Calculated properties

compound & system & functional & remark & result \\
\hline
w-AlN & Zn_Al–Y_Al, charge 0, spin 1/2, about Cs symmetry, nucleus: N with 3 Al at 1.85 to 1.87 Å and 1 Zn at 1.97 Å, 3.08 Å from the atom with the most spin, mean of 2 alike & PBEsol on HSE06 geometries & - & ¹⁴N isotropic hyperfine coupling constant 2.61 MHz; axial part b of the ¹⁴N hyperfine interaction (A∥ = a_iso + 2b) 4.33 MHz; C_Q(¹⁴N) 1.12 MHz; N↑ − N↓ in the atom's Voronoi cell 0.086 electrons \\
hexagonal GaN & F_N–Ca_Ga, charge 0, spin 1/2, about C1 symmetry, nucleus: N with 4 Ga at 1.95 to 1.96 Å, 1.96 Å from the atom with the most spin & hybrid DFT (HSE06) & this charge is never the stable one & ¹⁴N isotropic hyperfine coupling constant 18.9 MHz; axial part b of the ¹⁴N hyperfine interaction (A∥ = a_iso + 2b) 2.18 MHz; C_Q(¹⁴N) 0.10 MHz; asymmetry parameter η 0.76; N↑ − N↓ in the atom's Voronoi cell 0.046 electrons; l = 0 projected spin population in the atom's PAW sphere 0.006 electrons \\